Calculated properties

| formula | space group | system | theory | remark | result |
|---|---|---|---|---|---|
| baddeleyite (zirconium dioxide) | - | Mg replacing Zr neighboring F replacing O, charge 0, spin 1/2, on the O site with 3 Zr at a mean 2.09 Å, about C1 symmetry, nucleus: F with 1 Mg at 2.06 Å and 2 Zr at 2.16 to 2.26 Å, part of the defect, 2.74 Å from the atom with the most spin | HSE | this charge is never the stable one | net spin on the atom (in its Voronoi cell) 0.002 electrons; net p spin on the atom (in its PAW sphere) 0.002 electrons |
| HfO2 | Pca21 | C on O's site next to Mg on Hf's site, charge +1, spin 1/2, on the O site with 3 Hf at a mean 2.10 Å, about C1 symmetry, nucleus: Hf with 7 O at 2.10 to 2.29 Å, 2.99 Å from the atom with the most spin | PBEsol on HSE06 geometries | the electron may be partly the host's own | net spin on the atom (in its Voronoi cell) 0.013 electrons |